Computed values

In3GaP4 (Cm), (010) surface, 4.1 Å film; DFT (PBEsol); surface formation energy 0.54 J m-2
InSb (Pa-3), (001) surface, 4.0 Å film; PET-OMat-S (machine-learned potential); surface formation energy 0.22 J m-2
NaTl-type LiZn (Fd-3m), (111) surface, 7.0 Å film; DFT (PBEsol); surface formation energy 0.81 J m-2
alpha-cristobalite SiO2 (P41212), (001) surface, 8.5 Å film; DFT (PBE) (remark: doubtful: it includes the strain energy of another functional's geometry); surface formation energy 1.98 J m-2 [lab value: SiO2 (amorphous): mean surface energy 0.27 J/m² (surface enthalpy)]
B2 PdAl(110) slab (Pm-3m, no. 221), 8.7 Å film; DFT (PBEsol) (remark: doubtful: it includes the strain energy of another functional's geometry); surface formation energy 1.52 J m-2
Fe₂CoPt(010) slab (Immm, no. 71), 4.3 Å film; DFT (PBE); surface formation energy 1.86 J m-2
MgZr₂O₅(001) slab (Cmcm, no. 63), 15.6 Å film; rigid-ion Morse (force field); surface formation energy 2.53 J m-2
TaNbC₂(010) slab (C2/m, no. 12), 7.9 Å film; PET-OMat-S (machine-learned potential); surface formation energy 2.85 J m-2